DFT results

Q: What does SevenNet-l3i5+D3(BJ) (machine-learned potential) give for t-Te (+1.5% biaxial strain in the (0001) plane, other dimensions held)?
A: The energy relative to the unstrained cell is 1.565 meV/atom and the mean in-plane stress, positive in tension is 0.550 GPa.